DFT results

crystal  system  functional  remark  result
a Si vacancy with added 4 H near the interface of SiO2 on 4H-SiC(11-20)  2.3 Å into the 4H-SiC from interface 1  r²SCAN  one site in one model; the defect moves or rebonds away from this site; its rebonding leaves an atom further out short of a bond; not checked against measurements  ΔE_rxn of passivation by atom exchange with molecular H2 (< 0 if exothermic, mid-gap Fermi level in 4H-SiC) -5.53 eV
C on Ga's site with added H near the interface of Si3N4 on the polar faces of GaN  at a depth of 0.5 Å in GaN, measured from interface 1 between its Ga face (0001) and Si3N4  r²SCAN  one site in one model; not checked against measurements  ΔE_rxn for passivation at EF = (EC + EV)/2 of GaN (molecular H2 reservoir, negative = exothermic) -0.93 eV
nitrogen on the oxygen site with added hydrogen near the interface of a-HfO2 on a-InGa3Zn2O8  distance from interface 1 into the amorphous InGa3Zn2O8: 0.6 Å  HISS  one site in one model; includes a wider rearrangement of the stack; an unsure charge correction; the passivant doesn't stay bonded at the defect; not checked against measurements  defect passivation energy, H2 molecule reference, mid-gap Fermi level of amorphous InGa3Zn2O8 (negative = energy released) -1.92 eV
H-decorated O vacancy near the interface of amorphous HfO2 on amorphous Al2O3  distance from interface 1 into the amorphous Al2O3: 5.0 Å  HISS  one site in one model; the defect moves or rebonds away from this site; an unsure charge correction; a lower structure may be missing; the passivant doesn't stay bonded at the defect; includes a wider rearrangement of the stack; its depth differs with its charge; not checked against measurements  defect passivation energy, H2 molecule reference, mid-gap Fermi level of amorphous HfO2 (negative = energy released) -0.44 eV
O vacancy with 2 added H near the a-HfO2/a-SiO2 interface (model 2)  distance from interface 1 into the amorphous HfO2: 0.3 Å  r²SCAN  one site in one model; a lower structure may be missing; includes a wider rearrangement of the stack; its depth differs with its charge; not checked against measurements  defect passivation energy, H2 molecule reference, mid-gap Fermi level of amorphous HfO2 (negative = energy released) -0.05 eV
regular Ge-Ge bond with an added H atom near the nitrided GeO2/Ge(001) interface  at a depth of 1.1 Å in the Ge from interface 2  HSE  one site in one model; the passivant doesn't stay bonded at the defect; not checked against measurements  energy change on passivation, with atoms exchanged with H2 molecules and the Fermi level at the centre of the germanium band gap (negative if energy is released) 0.10 eV
O-deficient site (V_O) with 2 H added, close to the a-La2O3/a-SiO2 interface  distance from interface 1 into the amorphous La2O3: 0.5 Å  HSE  one site in one model; a nearby site is lower; a lower state of another sort isn't counted; includes a wider rearrangement of the stack; a lower structure may be missing; the passivant doesn't stay bonded at the defect; an unsure charge correction; not checked against measurements  defect passivation energy, H2 molecule reference, mid-gap Fermi level of amorphous La2O3 (negative = energy released) -1.70 eV
an O vacancy with added 2 H near the interface of amorphous SiO2 on amorphous InGaZnO4  2.2 Å into the amorphous InGaZnO4 from interface 2  HISS  one site in one model; the defect moves or rebonds away from this site; an unsure charge correction; a lower structure may be missing; the passivant doesn't stay bonded at the defect; a nearby site is lower; a lower state of another sort isn't counted; includes a wider rearrangement of the stack; not checked against measurements  defect passivation energy, H2 molecule reference, mid-gap Fermi level of amorphous InGaZnO4 (negative = energy released) -3.88 eV